non-crystalline SiO$_2$ with 4.1 surface OH groups per square nanometer, reaction O-H* + SnCl4 → O-SnCl3* + HCl, in-plane cell area 1.45 nm², pressure of the gas 10 Pa by transition-state theory on HSE06-D3(BJ)//r2SCAN+rVV10 (remark: not checked against measurements; one patch of a glass that a learned potential made; the slab has a lower form) → Arrhenius activation energy for desorption of the gaseous product at 250 °C 0.23 eV, log10 k in s⁻¹ for the product desorption step at 250 °C 13.0
β-Si$_3$N$_4$(0001) with Si-H and NH surface densities of 6.0 and 6.0 nm⁻², reaction Si-H* + aniline → Si-NHPh* + H2, in-plane cell area 1.50 nm², pressure of the gas 10 Pa by transition-state theory on ωB97M-V//r2SCAN+rVV10 (remark: not checked against measurements) → Arrhenius activation energy for desorption of the gaseous product at 250 °C 0.02 eV, log10 k in s⁻¹ for the product desorption step at 250 °C 12.7
a-WO$_3$ with 4.1 OH/nm² (W native oxide model), reaction O-H* + Hf(MeCp)2Me2 → O-Hf(MeCp)2Me* + CH4 (Hf(MeCp)2Me2 = dimethylbis(methylcyclopentadienyl)hafnium), in-plane cell area 1.46 nm², pressure of the gas 10 Pa by transition-state theory on rev-vdW-DF2//r2SCAN+rVV10 (remark: not checked against measurements; one patch of a glass that a learned potential made) → Arrhenius activation energy for desorption of the gaseous product at 250 °C 0.04 eV, log10 k in s⁻¹ for the product desorption step at 250 °C 12.9
non-crystalline Ta$_2$O$_5$ with 4.7 surface OH groups per square nanometer, reaction Ru(tmm)(CO)3 → Ru(tmm)(CO)2* + CO (Ru(tmm)(CO)3 = tricarbonyl(trimethylenemethane)ruthenium), in-plane cell area 1.27 nm², pressure of the gas 10 Pa by transition-state theory on ωB97M-V//r2SCAN+rVV10 (remark: not checked against measurements; one patch of a glass that a learned potential made; the slab has a lower form) → Arrhenius activation energy for desorption of the gaseous product at 250 °C 0.18 eV, log10 k in s⁻¹ for the product desorption step at 250 °C 12.6